Q: What does PBE0-D3(BJ) give for gaseous W(NtBu)2(NEt2)2?
A: The shortest W–N bond distance between the central atom and a ligand is 1.759 Å, the largest W-N separation between central W and a ligand N is 1.958 Å, the IAO net atomic charge on the central tungsten atom is 1.48 e and the QTAIM atomic charge q(W) at the central atom is 2.55 e.